At the DFT-HSE06 level, Li interstitial migration in MoS2 in P6_3/mmc, no. 194 (bulk 2H, charge state +1) shows a migration energy barrier Em parallel to the (0 0 1) plane of 0.46 eV.
According to DFT-HSE06, Au interstitial migration in HfO2 in Pca2_1, no. 29 (polar orthorhombic, charge state -1) (remark: In r2SCAN a form with the displaced host atom further from the guest, or the host further rearranged, lies up to 0.1 eV below the lowest compact form) has a migration barrier along [0 0 1] of 1.30 eV.